DFT results

According to HISS, an antimony substitutional on selenium (SbSe) (site 3 of 3) in a sheet of ordered InSe0.75S0.25 (site fraction 1/12) has a calculated widest gap near the Fermi level of 1.305 eV, a calculated gap between filled and empty levels of 1.034 eV, a net spin moment of the cell of 1 μB and a largest spin moment on one atom of 0.335 μB.
According to DFT (r2SCAN), a neutral vacancy on the cadmium sublattice (VCd) in Sn2CdS3 in Imm2 (relative to the pure elements, supercell of 30 atoms) (remark: doubtful: it includes the strain energy of another functional's geometry) has a defect formation energy of 1.81 eV.
According to hybrid DFT (HSE06), the (101) RhFe2Zr3 surface in P4/mmm (12.0 Å thin film) (remark: doubtful: it includes the strain energy of another functional's geometry) has a surface energy of 1.79 J/m2.
At the DFT-PBEsol level, the (100) AlGa2Ta surface in I4/mmm (11.4 Å thin film) shows a density of states within about 0.2 eV of the Fermi level of 0.384 states/eV per atom.
At the vdW-DF3-opt2 level, a neutral vacancy on the germanium sublattice (VGe) (4-fold site) in NiPt4Ba2Ge3 in P-4m2 (30-site supercell) shows a density of states within about 0.4 eV of the Fermi level of 0.708 states/eV per atom.
At the DFT (r2SCAN) level, NiBe3Mg3O8 in C2/m shows a hole mass (harmonic mean over directions) of 1.171 m_e.
According to DFT (r2SCAN), the (11-20) AuAgNa2Te2 surface in P-6m2 (9.3 Å thin film) has a surface energy of 0.28 J/m2.
At the DFT (r2SCAN) level, a zirconium substitutional on tantalum (Zr_{Ta}) in V2NbTaO6 in R3 (site fraction 1/4) shows a lattice constant a of 5.148 Å, a lattice constant c of 14.59 Å, a mean distance from the doped site to its 6 nearest neighbours of 2.119 Å and a change in volume per atom of 0.646 %.